Simulation summary

Crystal, Case, Theory, Remark, Energy relative to bulk rutile (P42/mnm) and isolated HF at 0 K [meV per cation], "E_rel of the parent bulk (ref. bulk rutile, P42/mnm) [meV per cation]"
a free-standing (110) film of 4 cation layers cut from α-PbO2-type (Pbcn) TiO2, "indexed on a 4.5 × 5.5 × 4.9 Å cell, with 2 HF taken up on each face per 35 Å² cell", PBEsol on r2SCAN+rVV10 geometries, not checked against measurements; these methods wrongly put other TiO2 phases below rutile, -157.1, -23.0